Computed values

| Formula | System | Method | Remark | Result |
|---|---|---|---|---|
| bare GaAs(110) + 1.5 Cl/nm² | recoil ejection of AsCl from the surface, AsCl launched as a whole along the outward normal, its As having 3 bonds to surface Ga and lying 1.99 Å below the outermost atom, 1.35 nm² surface cell, T = 0 K | HSE06 on r2SCAN geometries | not checked against measurements | neutral AsCl removal energy at frozen geometry 4.52 eV |
| m-ZrO2(-111) (bare, then O exchanged for 2 Cl, 3.0/nm²) | recoil ejection of Zr from the surface, θ = 0° kick along the outward normal to Zr, anchored by 4 Zr-O and 2 Zr-Cl bonds, 2.35 Å below the highest atom, 1.33 nm² cell, 0 K | HSE06 on r2SCAN geometries | not checked against measurements; the free atom's calculated spin isn't the real one's | energy cost of removing a neutral zirconium atom with all atomic positions fixed 22.88 eV |
| initially bare W(110), then modified (added F: 7.1 per nm²) | recoil ejection of W from the surface, kick along the outward normal to the W atom, which has 10 W-W and 2 W-F bonds to the surface and lies 1.55 Å below the highest atom, 0.85 nm² cell at 0 K | PBEsol on r2SCAN geometries | the same calculation in r2SCAN missed its lab check on differences between elements' cohesive energies; the free atom's calculated spin isn't the real one's | energy cost of removing a neutral tungsten atom with all atomic positions fixed 11.01 eV |
| rearranged form of fluorinated rutile TiO2(110), with terminal F and bridging F | recoil ejection of F from the surface, kick along the outward normal to the F atom, which has 1 F-Ti bond to the surface and is outermost, 1.15 nm² cell at 0 K | DFT (r2SCAN) | not checked against measurements | energy cost of removing a neutral fluorine atom with all atomic positions fixed 5.76 eV |
| (-111) facet of monoclinic HfO2 with an added HBr loading of 0.8 per nm² on the formerly bare surface | recoil ejection of Br from the surface, 1.31 nm² slab at 0 K, outermost Br launched along the outward normal, 3 bonds to substrate Hf | PBEsol on r2SCAN geometries | not checked against measurements | energy cost of removing a neutral bromine atom with all atomic positions fixed 5.07 eV |
| α-quartz SiO2(10-10) with 7.6 vicinal silanols per nm² | recoil ejection of Si(OH) from the surface, Si(OH) launched as a whole along the outward normal, its Si having 3 bonds to surface O and lying 1.35 Å below the outermost atom, 1.31 nm² surface cell, T = 0 K | HSE06 on r2SCAN geometries | not checked against measurements | neutral Si(OH) removal energy at frozen geometry 16.29 eV |
| initially clean Cu(111) with 27.3 H atoms added per nm² | recoil ejection of Cu from the surface, θ = 0° kick along the outward normal to Cu, anchored by 9 Cu-Cu and 4 Cu-H bonds, 0.98 Å below the highest atom, 0.66 nm² cell, 0 K | RPBE on r2SCAN geometries | the same calculation in r2SCAN missed its lab check on differences between elements' cohesive energies | energy cost of removing a neutral copper atom with all atomic positions fixed 3.60 eV |
| bare cubic TaN(100) | recoil ejection of Ta from the surface, Ta bonded to 5 N atoms of the slab and 0.35 Å lower than the highest atom, initial velocity along the outward normal, 0.77 nm² supercell, T = 0 K | r2SCAN+rVV10 on r2SCAN geometries | not checked against measurements; r2SCAN probably overstates the slab's magnetism | energy cost of removing a neutral tantalum atom with all atomic positions fixed 9.72 eV |
| diamond(100)-(2×1), with one H on each dimer atom | recoil ejection of H from the surface, H recoil perpendicular to and away from the surface, outermost site, 1 H–C surface bond, cell area 1.01 nm², 0 K | PBEsol on r2SCAN geometries | the same calculation in r2SCAN missed its lab check on differences between elements' cohesive energies | energy cost of removing a neutral hydrogen atom with all atomic positions fixed 4.82 eV |
| β-Si3N4(0001) with 6.0 NH2 and 6.0 NH per nm², after adding 1.3 HF per nm² | recoil ejection of HF from the surface, 1.50 nm² cell at 0 K, HF (no covalent bonds to the surface, F 0.94 Å under the highest atom) kicked as a whole along the outward normal | r2SCAN+rVV10 on r2SCAN geometries | not checked against measurements | neutral HF removal energy at frozen geometry 1.58 eV |
| Si(111) with an on-top H monolayer (one per top Si) plus an additional 5.2 HF per nm² | recoil ejection of F from the surface, F recoil perpendicular to and away from the surface, outermost site, 1 F–Si surface bond, cell area 1.15 nm², 0 K | RPBE on r2SCAN geometries | the same calculation in r2SCAN missed its lab check on differences between elements' cohesive energies | energy cost of removing a neutral fluorine atom with all atomic positions fixed 6.45 eV |
| initially bare amorphous InGaZnO4, with O replaced by 2 Br at 3.4 per nm² | recoil ejection of InBr from the surface, InBr pushed outward along the surface normal as a whole, 3 In-O and 2 In-Br bonds to the substrate, In 1.86 Å under the highest atom, 1.16 nm² surface cell, 0 K | HSE06 on r2SCAN geometries | not checked against measurements; a learned potential made the glass | neutral InBr removal energy at frozen geometry 6.70 eV |
| initially clean Al(110) with 4.4 Cl atoms added per nm² | recoil ejection of Cl from the surface, Cl recoil perpendicular to and away from the surface, outermost site, 1 Cl–Al surface bond, cell area 0.90 nm², 0 K | DFT (r2SCAN) | this method missed its lab check on differences between elements' cohesive energies | energy cost of removing a neutral chlorine atom with all atomic positions fixed 3.77 eV |
| H-terminated Si0.5Ge0.5(100)-(2×1), one H per dimer atom, with added O at 6.5 nm⁻² | recoil ejection of O from the surface, O bonded to 2 Si atoms of the slab and 1.21 Å lower than the highest atom, initial velocity along the outward normal, 1.22 nm² supercell, T = 0 K | PBEsol on r2SCAN geometries | not checked against measurements | energy cost of removing a neutral oxygen atom with all atomic positions fixed 9.27 eV |
| bare hexagonal La2O3(0001) | recoil ejection of O from the surface, kick along the outward normal to the O atom, which has 3 O-La bonds to the surface and is outermost, 1.20 nm² cell at 0 K | RPBE on r2SCAN geometries | not checked against measurements; may be of another electronic state than r2SCAN's | energy cost of removing a neutral oxygen atom with all atomic positions fixed 9.39 eV |
| bare C54-TiSi2(001) | recoil ejection of Si from the surface, kick along the outward normal to the Si atom, which has 4 Si-Ti and 3 Si-Si bonds to the surface and is outermost, 1.57 nm² cell at 0 K | DFT (r2SCAN) | not checked against measurements | energy cost of removing a neutral silicon atom with all atomic positions fixed 5.42 eV |
| (0001)-oriented 4H-SiC surface bearing one H per top Si atom | recoil ejection of SiH from the surface, SiH launched as a whole along the outward normal, its Si having 3 bonds to surface C and lying 1.49 Å below the outermost atom, 0.98 nm² surface cell, T = 0 K | HSE06 on r2SCAN geometries | not checked against measurements | neutral SiH removal energy at frozen geometry 10.54 eV |
| pristine (110) facet of GaSb | recoil ejection of Ga from the surface, Ga bonded to 3 Sb atoms of the slab and 0.77 Å lower than the highest atom, initial velocity along the outward normal, 1.58 nm² supercell, T = 0 K | PBEsol on r2SCAN geometries | not checked against measurements | energy cost of removing a neutral gallium atom with all atomic positions fixed 5.08 eV |
| clean wurtzite ZnO(10-10) surface | recoil ejection of O from the surface, PKA: outermost O, 3 O-Zn bonds to the surface, polar angle 25° from the outward normal, random unblocked azimuth, 1.34 nm² cell, 0 K | RPBE on r2SCAN geometries | not checked against measurements | energy cost of removing a neutral oxygen atom with all atomic positions fixed 5.47 eV |
| hydroxylated α-Al2O3(0001), with 15.3 bridging OH per nm², then modified (OH replaced by Cl: 0.7 per nm²) | recoil ejection of Cl from the surface, kick along the outward normal to the Cl atom, which has 1 Cl-Al bond to the surface and is outermost, 1.37 nm² cell at 0 K | DFT (r2SCAN) | not checked against measurements | energy cost of removing a neutral chlorine atom with all atomic positions fixed 5.30 eV |
| bare rutile SnO2(110) | recoil ejection of Sn from the surface, kick along the outward normal to the Sn atom, which has 5 Sn-O bonds to the surface and lies 1.59 Å below the highest atom, 1.29 nm² cell at 0 K | HSE06 on r2SCAN geometries | not checked against measurements | energy cost of removing a neutral tin atom with all atomic positions fixed 15.48 eV |
| zinc-blende ZnS(110), with one H2S for each top Zn, a third of them split into SH and H | recoil ejection of H2S from the surface, whole H2S group kicked along the outward surface normal, 1 S–Zn bond to the surface, group's S atom 0.76 Å below the topmost atom, 1.22 nm² cell, 0 K | PBEsol on r2SCAN geometries | not checked against measurements | neutral H2S removal energy at frozen geometry 1.02 eV |
| amorphous Si2N2O surface with 1.7 nm⁻² NH2, 3.4 nm⁻² OH and 3.4 nm⁻² NH | recoil ejection of NH from the surface, NH launched as a whole along the outward normal, its N having 2 bonds to surface Si and lying 1.94 Å below the outermost atom, 1.18 nm² surface cell, T = 0 K | RPBE on r2SCAN geometries | not checked against measurements; a learned potential made the glass | neutral NH removal energy at frozen geometry 6.73 eV |
| initially clean Mo(110) with 10.7 F atoms added per nm² | recoil ejection of F from the surface, 0.84 nm² slab at 0 K, outermost F launched along the outward normal, 2 bonds to substrate Mo | DFT (r2SCAN) | this method missed its lab check on differences between elements' cohesive energies | energy cost of removing a neutral fluorine atom with all atomic positions fixed 5.22 eV |